First-principles data

α-cristobalite SiO₂(101) slab bearing 4.9 single silanols (≡Si-OH) per square nanometer of surface, band of the Si-O stretch of OH bonded to Si (mixed with the motion of the slab's own bonds; bend of OH bonded to Si; the lower in wavenumber of 2 such; one mode per cell) at the reacting site before the step Zn-O-H* + Hf(NMe2)4 → Zn-O-Hf(NMe2)3* + HNMe2 (earlier: ZnMe2 binds at O-H and loses Me as CH4, then H2O replaces the grafted group's Me with OH, releasing CH4), simulation cell of 1.6 nm²; rev-vdW-DF2; avg. bond length (stretching bonds): 1.642 Å
β-Si₃N₄(0001) with 6.0 NH₂/nm² and 6.0 NH/nm², band of the Hf-N stretch of NH2 bonded to Hf (mixed with the motion of the slab's own bonds; one mode per cell) at the reacting site after the step N-H* + N-Hf(NH2)3* → (N)2Hf(NH2)2* + NH3 (earlier: HfCl4 binds at N-H and loses Cl as HCl, then NH3 replaces the grafted group's Cl with NH2, releasing HCl (three times)), simulation cell of 1.5 nm²; GGA-PBEsol (remark: the product may have lower forms); avg. bond length (stretching bonds): 2.065 Å